- Rh3Zn2Si (space group P-3m1): DFT (r2SCAN) calculated VBM–CBM gap 0.00 eV
- Cs2NaZrTeI5 (space group I4): hybrid DFT (HSE06) calculated VBM–CBM gap 2.30 eV
- TiAl4 (space group I4/m, no. 87): DFT (r2SCAN) calculated VBM–CBM gap 0.00 eV
- Mg2Si5O12 (space group P2/c, no. 13): DFT (r2SCAN) calculated VBM–CBM gap 5.82 eV